Calculated properties

| formula | symmetry | case | method | remark | result |
|---|---|---|---|---|---|
| cubic ScAl | Pm-3m | freestanding 1.18-nm-thick (100)-oriented thin film, 7 atomic layers, both faces Al-terminated | PBEsol on rescaled r2SCAN geometries | not checked against measurements | excess energy over the bulk crystal (0 K, surplus atoms referred to Al metal) 0.251 eV/atom; excess energy per nominal surface area (0 K, surplus atoms referred to Al metal) 1.26 J/m² |
| tetragonal diplatinum silicide | I4/mmm | freestanding 0.66-nm-thick (101)-oriented thin film, 6 atomic layers, both faces Pt-terminated and cut 0.82 Å above the next Si layer | RPBE on rescaled r2SCAN geometries | not checked against measurements | excess energy over the bulk crystal (0 K) 0.306 eV/atom; excess energy per nominal surface area (0 K) 1.02 J/m² |
| HfSi2 | Cmcm | free-standing 0.55 nm thick (001) film, 3 atomic layers | PBEsol on rescaled r2SCAN geometries | not checked against measurements | excess energy over the bulk crystal (0 K) 0.686 eV/atom; excess energy per nominal surface area (0 K) 1.88 J/m² |
| tetragonal titanium trialuminide | I4/mmm | unsupported Ø 1.33 nm nanowire with [110] axial orientation, made, D022 structure, 48 atoms per repeat, as Al36Ti12 | r2SCAN | not checked against measurements; magnetic here, unlike the bulk, perhaps spuriously | excess energy over the bulk crystal (0 K) 0.535 eV/atom; excess energy per nominal surface area (0 K) 1.82 J/m² |